Calculated properties

| Formula | Space group | Method | Result |
|---|---|---|---|
| MgMn5Ti(PO4)6 | P1, #1 | r²SCAN+U | O 2p electron count per atom (filled states) 5.1; occupied O 2p band centre relative to the VBM -4.01 eV |
| NiNbO4 | C2/m, #12 | r²SCAN+U | ΔHf -2.09 eV atom⁻¹ |
| Ti4N3 | C2/m, #12 | r2SCAN meta-GGA | Ti 3d electron count per atom (filled states) 2.6; Ti 3d-band center vs. EF (occupied states) -2.99 eV; N 2p electron count per atom (filled states) 4.1; N 2p-band center vs. EF (occupied states) -5.42 eV |
| K2FeNpO6 | Fm-3m, #225 | r²SCAN+U | distance between the nearest neptunium and oxygen atoms 2.02 Å; distance between the nearest iron and oxygen atoms 2.03 Å; distance between the nearest potassium and oxygen atoms 2.87 Å |